Simulation summary

Formula	Symmetry	System	Theory	Remark	Highest zone-center phonon [cm⁻¹]
tetragonal MgNbO6Ta	P-42_1m	-1.6% uniaxial strain along [001]	r2SCAN meta-GGA	without LO-TO splitting	885
orthorhombic N3NbTaTi	Imm2	-	PET-OMat-S (machine-learned potential)	without LO-TO splitting	565
Ti3CN2	P-3m1	+1% biaxial strain in the (0001) plane	GGA-PBE	without LO-TO splitting	630
B2 HgLa	-	+3% biaxial strain in the (001) plane	GGA-PBEsol	without LO-TO splitting	79